First-principles data

rev-vdW-DF2//r²SCAN+rVV10 run on initially bare GaAs(110), after adsorbing 8.9 HF per nm², 1.35 nm² cell (remark: r2SCAN+rVV10 missed its lab check on level shifts) finished: shift of the vacuum level from the unmodified surface, relative to the potential deep in the slab = 1.05 eV
r²SCAN+rVV10 run on Ir(111) surface with a 1/4 ML (2×2) oxygen overlayer in fcc hollow sites, C atom (in C4F5; bonded to F and C, and to O of the surface) of reacted hexafluorobutadiene (split into F (on Ir) and C4F5 (on Ir and O)), surface concentration Γ = 0.98 nm⁻² (remark: other products may be lower) finished: bond distance R(C–F) = 1.30 Å, length of the C–C bond = 1.52 Å, r(C_ads–O_surf) = 1.22 Å, height along the surface normal, measured from the adsorbate-free slab's topmost heavy atom = 1.4 Å
transition-state theory on optB88-vdW//r²SCAN+rVV10 run on bare Ru(0001), (benzene)(1,3-cyclohexadiene)ruthenium adsorbed on a full inhibitor layer of bis(dimethylamino)dimethylsilane (bound by SiMe2(NMe2)2 → SiC6H17N2* + ½ H2; 1.9 per nm²), less one molecule per cell,, 1.57 nm² cell (remark: not checked against measurements; with estimated vibrations) finished: Arrhenius activation energy of molecular desorption at 250 °C = 1.84 eV, 150 °C rate constant for desorption as the intact molecule, as log10(k/s⁻¹) = -3.8, 250 °C rate constant for desorption as the intact molecule, as log10(k/s⁻¹) = 0.5, 350 °C rate constant for desorption as the intact molecule, as log10(k/s⁻¹) = 3.3
transition-state theory on HSE06//r²SCAN+rVV10 with r²SCAN+rVV10's prefactor run on Rh adatom on bare InP(110) (remark: the same calculation in r2SCAN+rVV10 missed its lab check on barriers; it lies within the top layers, so is no ordinary adatom) finished: Γ_hop per path in the easiest direction at 25 °C = 500000 s⁻¹, Γ_hop per path in the easiest direction at 100 °C = 1.1e+07 s⁻¹, Γ_hop per path in the easiest direction at 250 °C = 3.6e+08 s⁻¹, Γ_hop per path in the easiest direction at 400 °C = 2.5e+09 s⁻¹
ωB97X-D3(BJ) run on gaseous MoO2I2⁻, doublet, anion of: diiododioxomolybdenum finished: charge on the Mo atom from Hirshfeld population analysis (HPA) = 0.56 e, Hirshfeld charge per O atom = -0.44 e, Hirshfeld charge per I atom = -0.34 e, Hirshfeld spin density on Mo = 0.77, per-atom O Hirshfeld spin population = 0.03, per-atom I Hirshfeld spin population = 0.08
optB88-vdW//r²SCAN+rVV10 run on bare TiN(100) slab, reaction SiH3(nBu) → C4H11Si* + H* (by C-H scission, with the H going to the surface's N; SiH3(nBu) = butylsilane), A = 1.16 nm² per cell (remark: r2SCAN+rVV10 missed its lab check on barriers) finished: activation energy from the adsorbed state = 1.56 eV, transition-state energy referenced to the reactants at infinite separation = 0.56 eV
PBEsol on rescaled r²SCAN geometries run on gold [No. 225], freestanding 1.33-nm-diameter nanowire oriented along the [110] direction, 23-atom repeat unit (remark: not checked against measurements) finished: excess energy with respect to bulk at 0 K = 0.367 eV/atom, excess energy per unit nominal surface area at 0 K = 1.13 J/m^2
LAK on r²SCAN geometries run on InGaZnO4 (amorphous, quench rate = 3 K/ps), Zn atom (bonded to 4 O; 2.29 Å from the defect) at interstitial H (charge -1; as a hydroxyl; nearest metals Zn at 2.3 Å, Zn at 2.5 Å, In at 2.6 Å, In at 2.6 Å and Ga at 3.0 Å) (remark: such values missed their lab check; a learned potential made the glass; it may ionize in a larger cell; metals trap two of the electrons, and in HSE06 such forms are almost never as stable as charge +1) finished: nuclear quadrupole coupling constant C_Q of ⁶⁷Zn = 21.4 MHz
r²SCAN ΔSCF on r²SCAN+rVV10 geometries run on α-cristobalite SiO2(101) with 4.9 Q³ silanols/nm², O atom (in C6H18N3O3Sn; bonded to O and C; accepting an H bond from O) of the adsorbed product of the step O-Sn(NMe2)3* + O3 → O-Sn(NMe2)2(NMeCH2-OOOH)* (earlier: Sn(NMe2)4 binds at O-H and loses NMe2 as HNMe2), surface concentration Γ = 0.61 nm⁻² (remark: not checked against measurements; the product may have lower forms) finished: oxygen 1s binding energy shift excluding final-state relaxation (measured from O bonded to one neighbouring O in O3 vapour) = -0.53 eV
ωB97M-V//ωB97X-D3(BJ) run on the gas-phase addition MoO2Br2 + Si2H6 → MoO(SiH3O)(SiH3)Br2 (remark: not checked against measurements) finished: enthalpy of reaction at 298 K = -76.6 kJ mol⁻¹, Gibbs free energy of reaction at 100 °C and 1 bar = -18.3 kJ mol⁻¹, Gibbs free energy of reaction at 200 °C and 1 bar = -1.8 kJ mol⁻¹, Gibbs free energy of reaction at 300 °C and 1 bar = 14.7 kJ mol⁻¹, Gibbs free energy of reaction at 400 °C and 1 bar = 31.0 kJ mol⁻¹
r²SCAN+rVV10 run on chlorinated monoclinic HfO2(-111) surface at a Cl coverage of 9.2 nm⁻², reaction Hf(OCH3)4* → Hf vacancy + Hf(OCH3)4(g) at a top Hf atom (originally bonded to 4 O and 3 Cl), surface area of 1.31 nm² per cell (remark: not checked against measurements; a state may be metastable; includes the strain of a crowded layer; may include a rearrangement of the surface) finished: ΔE_des of the etch product = 3.84 eV
r²SCAN run on amorphous In-Ga-Zn oxide (In:Ga:Zn = 4:2:3), In atom (bonded to 5 O; 3.64 Å from the defect) at an O vacancy holding one H (charge -1; as H on metal; the missing O was bonded to 3 In; nearest metals In at 1.4 Å, In at 2.1 Å, In at 2.3 Å, Zn at 2.9 Å and Zn at 3.3 Å) (remark: not checked against measurements; a learned potential made the glass; it may ionize in a larger cell; metals trap two of the electrons, and in HSE06 such forms are almost never as stable as charge +1; without the cell's charged background, about 0.2 eV higher per unit of positive charge; with the core hole its sign may differ) finished: ΔE_B(In 1s, initial state) with respect to the pristine-film In average = -0.19 eV, defect-induced initial-state shift in the In 1s binding energy of the same atom = 0.00 eV